Simulation summary

As measured, unstrained CdS (P63mc) has an electron mass of 0.2 m_e (0 K). r2SCAN gives tetragonal cadmium(II) sulfide (CdS) [I-4m2] (same cell size and shape as MnS) a m_e* of 0.17 m_0. PBEsol gives rhombohedral Y2PdZnO6 [R-3] a m_e* of 2.61 m_0. LDA predicts that monoclinic ScInN2 [Cm] (remark: doubtful) has a m_e* of 0.32 m_0. PBEsol predicts that tetragonal Hf2GeSiO8 [I-4] (+1.5% biaxial strain in (001), no Poisson relaxation) has a m_e* of 1.21 m_0. r2SCAN gives orthorhombic Cd2Zn2SeTe3 [Fmm2] a m_e* of 0.10 m_0. HSE06 predicts that tetragonal Li10SnP2S12 [P42mc] has a m_e* of 0.44 m_0. BEEF-vdW gives C8H8OSe2 [P-1] (at 2 GPa) (remark: doubtful) a m_e* of 4.47 m_0. In the lab, unstrained In2O3 (Ia-3) shows an electron mass of 0.3 m_e (density-of-states). HSE06 gives orthorhombic indium sesquioxide (In2O3) [Cmc21] ((001) biaxial strain, ε = +3%) a m_e* of 0.29 m_0. HSE06 gives Ag2InGaTe4 [I-42m] a m_e* of 0.07 m_0. r2SCAN+rVV10 gives C14H12N2O4 [P-1] (remark: doubtful: the cell may not be fully relaxed) a m_e* of 2.85 m_0. r2SCAN predicts that monoclinic Pb3ZnSe3Te [Pm] has a m_e* of 0.77 m_0. PBEsol gives AuBGeS4 [I-4] a m_e* of 0.27 m_0. optB86b-vdW predicts that triclinic C18H8B2N4O4 [P-1] (2 GPa) (remark: doubtful) has a m_e* of 2.20 m_0. r2SCAN gives rhombohedral Cd4Hg3S6Se [R3m] a m_e* of 0.06 m_0. rev-vdW-DF2 predicts that 2H-tungsten(IV) selenide has a m_e* of 0.48 m_0. BEEF-vdW gives orthorhombic carbon monoxide (CO) [Pnma] (2 GPa) a m_e* of 1.32 m_0. BEEF-vdW predicts that LuMoN3 [Ama2] (remark: doubtful) has a m_e* of 1.11 m_0. GLLB-SC gives post-perovskite CaPtO3 (under +2.25% shear between [100] and [010]) a m_e* of 1.29 m_0. mBJ gives ScAl3BN5 [R3m] a m_e* of 3.04 m_0. GAM predicts that Rb3TeO3F3 [R3] has a m_e* of 0.69 m_0. HSE06 predicts that NaMnBi [P4/nmm] has a m_e* of 0.12 m_0. r2SCAN gives rhombohedral CsCdAs3O6 [R3] a m_e* of 0.90 m_0. PBEsol gives monoclinic Ag2HfS2Se [C2/m] (ε = +2% along [010], all other strain components zero) a m_e* of 0.37 m_0. rev-vdW-DF2 predicts that orthorhombic CCl2F3I [Cmce] (uniaxial strain ε = -1.2% along [001]) has a m_e* of 3.48 m_0.